First-principles data

WMnGaC (P-6m2) was studied in rev-vdW-DF2 (remark: doubtful: it includes the strain energy of another functional's geometry), where its enthalpy of formation equals -0.1 eV atom⁻¹.
BeAg2SnTe4 (P1) was studied in r2SCAN-L (remark: doubtful: it includes the strain energy of another functional's geometry), where its enthalpy of formation equals -0.2 eV atom⁻¹.